First-principles data

When tetragonal Au2LaSi2 (space group P4/nmm) is calculated with DFT-PBEsol, the frequency of the lowest Γ-point optical mode (negative values denote imaginary frequencies) is 52.12 cm^-1.
When rhombohedral Al6NiCo (space group R3m) is calculated with SevenNet-0 (machine-learned potential), the frequency of the lowest Γ-point optical mode (negative values denote imaginary frequencies) is 46.61 cm^-1.
When Sc2Al2GaN5 (space group R-3m) is calculated with DFT-PBEsol, the frequency of the lowest Γ-point optical mode (negative values denote imaginary frequencies) is 113.3 cm^-1, the ε∞ (isotropic average) is 7.839, the n_avg (long-wavelength limit, mean over directions) is 2.800 and the ne − no is -0.061.
When tetragonal Rh4Mo (space group I4/mmm) is calculated with PET-MAD-S 1.6 (machine-learned potential), the frequency of the lowest Γ-point optical mode (negative values denote imaginary frequencies) is 92.34 cm^-1.